{"formula": "Cs2PdI6", "sg": "I4/mmm", "xc": "r²SCAN+rVV10", "remark": "has imaginary modes; without LO-TO splitting", "highest Γ-point phonon frequency [cm^-1]": 207}
{"formula": "CuTh2(PO4)3", "sg": "C2/c", "xc": "r²SCAN", "remark": "without LO-TO splitting", "highest Γ-point phonon frequency [cm^-1]": 1208}
{"formula": "Dy3Au3Sb4", "sg": "I-43d", "xc": "r²SCAN", "remark": "without LO-TO splitting", "highest Γ-point phonon frequency [cm^-1]": 174}
{"formula": "La6MgSn2S14", "sg": "P3", "xc": "r²SCAN", "remark": "without LO-TO splitting", "highest Γ-point phonon frequency [cm^-1]": 395}
{"formula": "ScIn2VO6", "sg": "R3", "xc": "r²SCAN+U", "remark": "without LO-TO splitting", "highest Γ-point phonon frequency [cm^-1]": 646}
{"formula": "Ti5Si3", "sg": "P6_3/mcm", "xc": "r²SCAN", "remark": "without LO-TO splitting", "highest Γ-point phonon frequency [cm^-1]": 451}
{"formula": "Bi2ZnSnO6", "sg": "P2_1/c", "xc": "r²SCAN", "remark": "without LO-TO splitting", "highest Γ-point phonon frequency [cm^-1]": 599}
{"formula": "TlFe2Cl8", "sg": "C2/m", "xc": "r²SCAN+U+rVV10", "remark": "has imaginary modes; without LO-TO splitting", "highest Γ-point phonon frequency [cm^-1]": 414}
{"formula": "CdI2-type TiTe2", "xc": "r²SCAN+rVV10", "remark": "without LO-TO splitting", "highest Γ-point phonon frequency [cm^-1]": 270}
{"formula": "Ba3Al10TiO20", "sg": "C2/m", "xc": "r²SCAN", "remark": "without LO-TO splitting", "highest Γ-point phonon frequency [cm^-1]": 942}
{"formula": "GeSiAsP", "sg": "P3m1", "xc": "r²SCAN+rVV10", "remark": "without LO-TO splitting", "highest Γ-point phonon frequency [cm^-1]": 472}
{"formula": "Mg2FeIrO6", "sg": "R3", "xc": "r²SCAN+U", "remark": "without LO-TO splitting", "highest Γ-point phonon frequency [cm^-1]": 707}